Computed values

LiZr3TaN6 [C2, #5] was studied in r2SCAN meta-GGA, where its shear modulus G equals 73 GPa and its Young's modulus of elasticity equals 194 GPa.

Within r²SCAN+U, BaCu2GeO4 [I41/acd, #142] is found to have a shear modulus G of 18 GPa and a Young's modulus of elasticity of 49 GPa.

Within r2SCAN meta-GGA, CsTi4Ge2Si2Te4 [Cmm2, #35] is found to have a shear modulus G of 28 GPa and a Young's modulus of elasticity of 68 GPa.

NaCu3HfTiO6 [P6322] was studied in r2SCAN meta-GGA, where its shear modulus G equals 47 GPa and its Young's modulus of elasticity equals 125 GPa.

CaNiC [P42/mmc, #131] was studied in r2SCAN meta-GGA, where its shear modulus G equals 50 GPa and its Young's modulus of elasticity equals 128 GPa.

LiCu3Ti2O6 [C2/m] was studied in r²SCAN+U, where its shear modulus G equals 47 GPa and its Young's modulus of elasticity equals 126 GPa.

VCrGa2 [I4/mmm, #139] was studied in DFT (PBEsol), where its shear modulus G equals 68 GPa and its Young's modulus of elasticity equals 174 GPa.

Y4Rh3 [R-3m, #166] was studied in DFT (PBEsol), where its shear modulus G equals 35 GPa and its Young's modulus of elasticity equals 93 GPa.

Within r²SCAN+U, HfW3O8 [P3m1, #156] is found to have a shear modulus G of 119 GPa and a Young's modulus of elasticity of 302 GPa.

Within r2SCAN meta-GGA, CaMnB4 [Cmmm] is found to have a shear modulus G of 181 GPa and a Young's modulus of elasticity of 399 GPa.

Within DFT (PBEsol), RhTe2 [Pnma] is found to have a shear modulus G of 38 GPa and a Young's modulus of elasticity of 97 GPa.

Within r²SCAN+U, LiW3O5N [Cmc21, #36] is found to have a shear modulus G of 58 GPa and a Young's modulus of elasticity of 148 GPa.

Within r2SCAN meta-GGA, LaCu9Zn4 [I4/mcm, #140] is found to have a shear modulus G of 35 GPa and a Young's modulus of elasticity of 94 GPa.

Ga2AlP3 [I-4m2, #119] was studied in r2SCAN meta-GGA, where its shear modulus G equals 56 GPa and its Young's modulus of elasticity equals 138 GPa.

FeOF [P-6m2, #187] was studied in r²SCAN+U, where its shear modulus G equals 49 GPa and its Young's modulus of elasticity equals 132 GPa.

LiAl2TaN4 [Pmn21, #31] was studied in r2SCAN meta-GGA, where its shear modulus G equals 79 GPa and its Young's modulus of elasticity equals 201 GPa.